DFT results

According to r2SCAN meta-GGA, a largely disordered Pb$_3$Ca/a-ZrO$_2$ gate stack (remark: a learned potential made the glass; this method failed its lab check) has an eWF of 3.581 eV. According to r2SCAN meta-GGA, a CaW/a-Al$_2$O$_3$ gate stack (remark: a learned potential made the glass; this method failed a lab check: effective work function on HfO₂) has an eWF of 3.330 eV. At the r2SCAN meta-GGA level, crystalline MoZrC2 on amorphous HfO2 with 7 O/nm² between them (remark: a learned potential made the glass; this method failed its lab check) shows an eWF of 4.207 eV. According to r2SCAN meta-GGA, crystalline Os3Nb on amorphous Al2O3 (remark: a learned potential made the glass; this method failed its lab check) has an eWF of 4.831 eV. According to r2SCAN meta-GGA, a crystalline NbTaN$_2$/a-ZrO$_2$ gate stack, interfacial oxygen 2 nm⁻² (remark: a learned potential made the glass; this method failed its lab check) has an eWF of 4.073 eV. At the r2SCAN meta-GGA level, a MoOs/a-ZrO$_2$ gate stack (remark: a learned potential made the glass; this method failed a lab check: effective work function on HfO₂) shows an eWF of 4.161 eV. According to r2SCAN meta-GGA, a crystalline NbTiN$_2$/a-HfSiO$_4$ gate stack, interfacial oxygen 7 nm⁻² (remark: a learned potential made the glass; this method failed its lab check) has an eWF of 5.562 eV. At the r2SCAN meta-GGA level, crystalline Hf3ZrN4 on amorphous HfSiO4 with 4.5 O/nm² between them (remark: a learned potential made the glass; this method failed its lab check) shows an eWF of 4.333 eV. According to r2SCAN meta-GGA, an OsRu/a-SiO$_2$ gate stack (remark: a learned potential made the glass) has an eWF of 4.444 eV, a work function of the separated electrode of 4.623 eV and an unrelaxed W$_{sep}$ of 1.060 J/m^2. At the r2SCAN meta-GGA level, largely disordered CaRu on amorphous ZrO2 with 4.5 O/nm² between them (remark: a learned potential made the glass; this method failed its lab check) shows an eWF of 3.393 eV. According to r2SCAN meta-GGA, a crystalline Zr$_3$Hf/a-Al$_2$O$_3$ gate stack (remark: a learned potential made the glass; this method failed its lab check) has an eWF of 3.562 eV. At the r2SCAN meta-GGA level, a Ni$_3$Al/a-Al$_2$O$_3$ gate stack (remark: a learned potential made the glass; this method failed a lab check: effective work function on HfO₂) shows an eWF of 4.248 eV. According to r2SCAN meta-GGA, a Zr$_3$Mg/a-SiO$_2$ gate stack (remark: a learned potential made the glass) has an eWF of 3.398 eV and a work function of the separated electrode of 3.321 eV. At the r2SCAN meta-GGA level, a crystalline NbTiN$_2$/a-Al$_2$O$_3$ gate stack (remark: a learned potential made the glass; this method failed its lab check) shows an eWF of 3.266 eV. At the r2SCAN meta-GGA level, a W$_3$Ta/a-Al$_2$O$_3$ gate stack (remark: a learned potential made the glass; this method failed a lab check: effective work function on HfO₂) shows an eWF of 4.027 eV. According to r2SCAN meta-GGA, crystalline Hf3MoN4 on amorphous Al2O3 (remark: a learned potential made the glass; this method failed its lab check) has an eWF of 4.900 eV. According to r2SCAN meta-GGA, a crystalline TaAlC$_2$/a-HfO$_2$ gate stack, interfacial oxygen 7 nm⁻² (remark: a learned potential made the glass; this method failed its lab check) has an eWF of 3.681 eV. According to r2SCAN meta-GGA, a crystalline ReW/a-Al$_2$O$_3$ gate stack, interfacial oxygen 4.5 nm⁻² (remark: a learned potential made the glass; this method failed its lab check) has an eWF of 4.837 eV. At the r2SCAN meta-GGA level, a Re$_3$W/a-ZrO$_2$ gate stack (remark: a learned potential made the glass; this method failed a lab check: effective work function on HfO₂) shows an eWF of 4.282 eV. According to r2SCAN meta-GGA, a NiRe/a-SiO$_2$ gate stack (remark: a learned potential made the glass) has an eWF of 4.218 eV, a work function of the separated electrode of 4.494 eV and an unrelaxed W$_{sep}$ of 0.735 J/m^2. According to r2SCAN meta-GGA, a crystalline W$_3$TiN$_4$/a-ZrO$_2$ gate stack (remark: a learned potential made the glass; this method failed its lab check) has an eWF of 3.845 eV.